Computed values

DFT (r2SCAN) run on LaZrNO2 (Pmma) finished: density = 6.349 g/cm^3, mean nearest-neighbor separation = 2.157 Å, unit-cell edge length a = 5.995 Å, lattice parameter b = 3.989 Å, c-axis lattice parameter = 6.041 Å, mean bond length between the Zr site and its 6 nearest neighbours = 2.105 Å